Calculated properties

compound & symmetry & system & method & remark & result \\
\hline
bare GaN(10-10) surface & - & surface N atom (bonded to 3 Ga, and to Si of the adsorbate; 0.1 Å above the adsorbate-free surface's top heavy atom) beside reacted SiHMe3 (split into C2H7Si (on N) and CH3 (on Ga)), coverage 1.01 per nm² & r2SCAN+rVV10 & other products may be lower & min. N-Ga bond distance 1.98 Å; max. N-Ga bond distance 2.04 Å; bond length between surface N and adsorbate Si 1.74 Å \\
Ru(acac)2 adsorbed on Al-terminated RuAl(100) precovered with 7.4 Al per nm² & - & 1.61 nm² cell, acac: acetylacetonate & RPBE//rev-vdW-DF2 & the same calculation in rev-vdW-DF2 missed its lab check on clean surfaces & formation energy w.r.t. Ru(s) + CH4(g) + H2O(g) + H2(g) 11.33 eV \\
gaseous MoOI2 & - & name: diiodooxomolybdenum & binary-encounter-Bethe (BEB) theory on G0W0 levels//ωB97X-D3(BJ) & not checked against measurements & σ_ion (total, electron impact, 70 eV) 16.9 Å²; σ_ion (total, electron impact, 100 eV) 15.9 Å²; σ_ion (total, electron impact, 200 eV) 12.0 Å²; σ_ion (total, electron impact, 500 eV) 6.87 Å²; σ_ion (total, electron impact, 1000 eV) 4.12 Å² \\
β-phase Si3N4(0001), clean and reconstructed & - & one impact of a neutral 25 eV Ar atom, incident along the normal, aimed at a point 0.1 Å from the highest Si atom, on a line that passes 0.10 Å from Si 0.6 Å below the top and 1.66 Å from N at the top, slab at 0 K, depths below the host's highest atom, negative above it & r2SCAN molecular dynamics & one trajectory, not a mean & kinetic energy of the target slab 56.2 fs into the simulation 6.94 eV; kinetic energy of the target slab 75.4 fs into the simulation 6.05 eV; kinetic energy of the target slab 95 fs into the simulation 7.34 eV; kinetic energy of the target slab 114.5 fs into the simulation 10.46 eV; kinetic energy of the target slab 154.8 fs into the simulation 6.62 eV; kinetic energy of the target slab 196.5 fs into the simulation 5.29 eV \\
neutral complex [La(C2H5O7P2)(H2O)5] in water & - & dodecahedral, singlet, ligand bound by 3 phosphoryl O, protonated at alcohol O and phosphoryl O; ligand, in any protonation state: 1-hydroxyethane-1,1-diphosphonate & ωB97M-V/SMD//B3LYP-D4 with 12 explicit outer waters & - & summed IAO partial charge of the outer waters -0.04 e \\
InSb (F-43m) with Ge on 1.56% of the Sb sites (2.3×10²⁰ cm⁻³) & - & periodic array of neutral dopants, at the undoped r2SCAN+rVV10 lattice, no spin-orbit coupling & r²SCAN & not checked against measurements & ratio of free-hole concentration to dopant concentration 1 \\
cubic OsAl & Pm-3m & lithium diffusion by exchange with a vacancy, on Os's site, paired with a vacancy of Os & optB86b-vdW on r2SCAN geometries & not checked against measurements; an upper bound; activation energies built on it missed their lab check & activation energy for migration in three dimensions 2.83 eV; E_saddle,max (solute hops) − E_min (solute–vacancy pair) 1.19 eV \\
gas-phase oxidative addition Rh(EtCp)(CO) + HF → RhH(EtCp)F(CO) & - & - & ωB97X-D3(BJ) & - & S(products) − S(reactants) at 298 K and 1 bar -148.8 J/(mol K); zero-point energy difference (products minus reactants) 7.5 kJ mol⁻¹ \\